Simulation summary

Compound; Symmetry; System; Functional; Remark; Result
monoclinic HfAgF7; #4; -; r2SCAN+rVV10; -; "mass density 5.97 g/cm³; ΔE vs. competing phases 104 meV per atom; energy of cohesion 4.49 eV per atom"
tetragonal Zn2GeSiAs4; #82; -; r2SCANh; -; computed E_gap 1.48 eV
cubic BiBaCsTeO6; #216; -; r²SCAN; -; "donor level depth EC − ED (hydrogenic model) 3.02 meV; donor Bohr radius 56.0 Å; static permittivity εs in the screened Coulomb potential of a point charge 43.2"
orthorhombic InAgSeS; #24; -; HSEsol; -; volume 25.4 Å3/atom
monoclinic Bi3AuPd; #11; -; r2SCAN+rVV10; -; maximum zone-center phonon frequency without the nonanalytic correction 144 cm^-1
hexagonal Hg7Si12O24; #191; -; HSE; -; computed E_gap 1.56 eV
orthorhombic PdRhBa2; #51; -; r²SCAN; the magnetic order is undecided; magnetic moment per atom 0.07 μB per atom
tetragonal CsSiTe2; #137; -; r²SCAN; -; K0 6 GPa
tetragonal NiCaGe; #129; -; r²SCAN; -; volume 19.1 Å3/atom
monoclinic Ti2Ca5N6; #12; -; r²SCAN; -; "mass density 3.09 g/cm³; ΔE vs. competing phases 44 meV per atom; energy of cohesion 5.13 eV per atom"
monoclinic ZnNa2O2; #14; -; r²SCAN; -; magnetic moment per atom 0.00 μB per atom
orthorhombic Mn2B (011); -; -; r²SCAN; -; surface energy γ 2.38 J/m2
Ca2ZrO4; Pbam; (111) surface; r²SCAN; -; surface energy γ 1.17 J/m2
CoAlO3; Pna21; (100) surface; r²SCAN; with the NH3 split; adsorption energy E_ads of NH3 on a surface metal or metalloid cation -2.71 eV
monoclinic TaLuYb2O6; #14; -; r²SCAN; -; K0 168 GPa
tetragonal AlCuTe2; #111; -; r2SCAN+rVV10; -; magnetic moment per atom 0.00 μB per atom
trigonal Ba2SF2; #164; -; r2SCAN+rVV10; -; "mass density 4.65 g/cm³; ΔE vs. competing phases 16 meV per atom; energy of cohesion 5.36 eV per atom"
monoclinic PbRaS2 (100); #14; -; r²SCAN; -; surface energy γ 0.30 J/m2
orthorhombic AlBeLuO4; #62; -; GGA-PBEsol; -; magnetic moment per atom 0.00 μB per atom
trigonal ZrY2C2; #164; -; r2SCAN+rVV10; -; "modulus of rigidity 49 GPa; Young modulus 125 GPa"
orthorhombic Al4ZnAs4Te; #36; -; HSE; -; computed direct gap Eg^dir 2.38 eV
SrAs2O6; P-31m; interstitial He; r²SCAN; -; "Eb of one added He atom -0.55 eV; relaxation volume Ω_rel of an interstitial helium atom 3.3 Å³; Δμ_tot of the cell upon incorporation of a single He atom 0.00 μB"
orthorhombic InMg4SbTe4; #36; -; HSE; -; volume 34.3 Å3/atom
orthorhombic GeOsSe; #31; elements: metals; r2SCAN+rVV10; -; formation energy of the most stable exchange antisite pair 4.90 eV
tetragonal PbO (101); #88; -; r²SCAN; on (101), nearest to O; "H2 dissociation barrier starting from the gas-phase molecule at the r2SCAN level 0.48 eV; dissociation barrier of adsorbed H2 (r2SCAN) 0.58 eV; r²SCAN transition state energy for dissociative chemisorption of H2 0.48 eV"
triclinic V8Bi7CaO32; #1; gap: HSE06, wavelength: 589, thickness: 500; r²SCAN; -; computed Kane energy parameter of the lowest vertical band-to-band transition 0.02 eV
CuTi3S6; P-31m; -; r²SCAN; -; "modulus of rigidity 39 GPa; Young modulus 100 GPa"
cubic Fe3Ge4As3; #229; -; r²SCAN; -; magnetic moment per atom 0.00 μB per atom
MgTi2O4; Cmcm; -; GGA-PBEsol; -; volume 9.6 Å3/atom
rhombohedral Al11KO18H2; #166; -; a learned potential, on a structure that the potential relaxed and DFT didn't; -; "volume after relaxation with a machine-learning interatomic potential instead of DFT 9.74 Å3/atom; MLFF formation energy E_form of the MLFF-optimised structure without DFT re-optimisation -3.196 eV per atom; MLP-predicted formation energy with respect to competing phases for a structure relaxed by the MLP only, without DFT 19 meV per atom"
cubic ordered Hf0.5Ti0.5Fe; #225; -; r²SCAN; -; magnetic moment per atom 0.00 μB per atom
Fe2W2O9; Cmmm; -; r²SCAN; -; "maximum atomic magnetic moment μ_max 3.68 μB; magnetization 0.00 T; absolute value of the spin polarization at EF 0.00 %; energy gain of the FM state over the most stable alternative spin configuration -170 meV per magnetic atom"